DFT results

ωB97X-D3(BJ) gives gaseous Sn(allyl)Cl3⁺ (doublet, cation of: (allyl)trichlorotin) a largest Cl-Sn-allyl angle of 126 degrees.
optB88-vdW//rev-vdW-DF2 predicts that the reaction CH3OH* → CH3* + OH* on Ru(0001) precovered with 1.9 chd per nm² (1.59 nm² cell, chd: 1,3-cyclohexadiene) (remark: not checked against measurements) has an energy change of the surface reaction, each species adsorbed on its own of -0.77 eV.
r2SCAN+rVV10 predicts that the ligand transfer O* + MoF6 → O-MoF5* + F*, which hands F to a top Sn atom (originally bonded to 5 O) on bare rutile-phase SnO₂(110) slab (1.29 nm² surface cell) (remark: not checked against measurements; sensitive to the slab's thickness) has a binding energy of the reactant on the surface before reaction (negative if bound) of -1.74 eV, a reaction energy with the separated reactants as the zero of energy of -2.06 eV and a reaction energy from the separated reactants to the product, at the best site found of -2.45 eV.
transition-state theory on rev-vdW-DF2//r2SCAN+rVV10 gives the etch step (*Ge)(*GeH)2Ge(OCH3) + H2O(g) → (*Ge)(*GeH)Ge(OCH3)(OH) + *GeH2 (H2O breaking the Ge-Ge chain bond) on H-covered Ge(110) with one adatom bound to each topmost Ge (1.36 nm² surface cell) (remark: r2SCAN+rVV10 missed its lab check on barriers) a base-10 logarithm of the reaction rate in s⁻¹ per unoccupied site, starting from the gaseous reactant at 1 Torr and 25 °C of -25.8, a base-10 logarithm of the reaction rate in s⁻¹ per unoccupied site, starting from the gaseous reactant at 1 Torr and 250 °C of -13.7, a base-10 logarithm of the reaction rate in s⁻¹ per unoccupied site, starting from the gaseous reactant at 1 Torr and 600 °C of -7.1, a log10(k/s⁻¹) for barrier crossing from the adsorbed state at 25 °C of -19.9 and a log10(k/s⁻¹) for barrier crossing from the adsorbed state at 250 °C of -6.5.
r2SCAN ΔSCF on r2SCAN+rVV10 geometries gives an O atom (in C10H14IrO4; bonded to C and Ir; O-C 1.28 Å, O-Ir 2.04 Å) of the adsorbed product of the step O-H* + Ir(acac)3 → O-Ir(acac)2* + Hacac on hydroxylated α-Al₂O₃(0001) slab carrying 15.3 bridging OH groups per square nanometer of surface (at a coverage of 0.73/nm²) (remark: its lab check passed, but had no case like this; the product may have lower forms) an O 1s binding energy (referenced to the vacuum level of the adsorbate-free surface, calibrated to one measured line) of 535.33 eV, a ΔEB(O 1s) relative to the substrate line of 1.09 eV, an O 1s initial-state shift vs. the substrate line of 1.43 eV and a ΔBE_final(O 1s) vs. substrate peak of -0.34 eV.
TASK on r2SCAN geometries predicts that Sb-doped α-Ga₂O₃ (R-3c) with 6.25% of the Ga sites substituted (2.6×10²¹ cm⁻³) (without spin-orbit coupling, periodic arrangement of neutral dopant atoms, undoped bulk r2SCAN cell dimensions) (remark: not checked against measurements) has an average energy of the Sb p states in the conduction band above the VB edge of 7.32 eV, a bottom of the Sb p level in the conduction band (above the valence band edge) of 6.81 eV, an E_top of the Sb p conduction-band level, E − E_VBM of 7.72 eV, an occupancy of the Sb-derived p level in the CB of 0.0 % and a share on Sb of the Sb p level in the conduction band of 41 %.
r2SCAN with a full core hole predicts that an O atom (neighbours Ga at 1.92 Å (which has 4 O), Zn at 1.97 Å (4 O), Zn at 1.99 Å (4 O), Zn at 2.05 Å (4 O); 2.48 Å from the defect) at an O vacancy (charge +2; the missing O was bonded to 1 In and 3 Zn; nearest metals Zn at 2.0 Å, Zn at 2.0 Å, Zn at 2.3 Å, In at 2.4 Å and In at 3.3 Å) in a-In–Ga–Zn–O with cation ratio In:Ga:Zn = 1:1:2 (broadening of 1 eV, energy axis shifted so the ZnO peak matches experiment) (remark: such values missed their lab check; a learned potential made the glass; includes a lasting rearrangement of the glass) has a rising-edge energy at 0.25 Mb in the O K-edge absorption spectrum of 532.53 eV, a normalized first moment of the O K-edge XAS spectrum over 528–548 eV of 538.49 eV, an O K-edge NEXAFS peak position (1st of 3) of 534.6 eV, an O K-edge NEXAFS peak energy (2nd peak out of 3) of 537.8 eV and an O K-edge XANES peak position (peak 3 of 3) of 544.3 eV.
DFT (PBEsol) gives the band of the in-plane vibration of H bonded to three Co (2 modes per cell) at the reacting site after the step aniline → NHPh* + H* (aniline dissociates at a bond to H) on clean Co(0001) (cell area 0.8 nm²) (remark: not checked against measurements; the product may have lower forms) an infrared intensity I⊥ (per cell, field perpendicular to the surface plane) of 0.2 km/mol.
DFT (PBEsol) predicts that monolayer MoTe₂ with an adsorbed Pt_3 cluster (most stable structure located, not reacted with the substrate) (remark: the same calculation in r2SCAN+rVV10 missed its lab check; the program warned about an electronic state) has a binding energy per atom relative to free atoms (positive = bound) of 4.30 eV.
HSE06-D3(BJ)//r2SCAN+rVV10 gives a neutral Ga atom on Ge's site in Ge(110) surface covered with adsorbed chlorine (1.36 nm² surface cell) (remark: r2SCAN+rVV10 missed its lab check; includes the strain of a crowded layer) a segregation energy from the 6th to the 2nd atomic layer, negative if favorable of 0.08 eV, a subsurface segregation energy from layer 6 to layer 3, negative if favored of 0.03 eV, a segregation energy from layer 6 to layer 4, negative if favorable of 0.00 eV and a ΔE_seg (6th layer → top layer, Cl from the top-layer site lost as ½ Cl₂(g)), negative when favorable of 1.04 eV.
r2SCAN+rVV10 gives In_3 on clean W-terminated WC(0001) (energetically preferred flat adsorption geometry) a d_min(In-In) in the cluster of 3.04 Å, a shortest distance to a surface W atom of 2.81 Å, an overall charge state of the cluster from Bader charge analysis of 0.19 e, a total Hirshfeld spin moment of the cluster of 0.0 Bohr magnetons and an E_adh, frozen free-cluster reference (positive = bound) of 7.19 eV.
LDA on r2SCAN+rVV10 geometries gives a shorted capacitor of wurtzite AlN (0001) between Pt(111) electrodes (8 cation planes thick, fcc Pt strained to fit the film, single domain, with 1/3 F added for each outermost cation at its top interface, polarized away from the top interface) (remark: not checked against measurements; an interface reacted; an electrode reconstructed in the reference capacitor) a top-contact Schottky barrier for electrons minus that of the stoichiometric contact of -0.40 eV.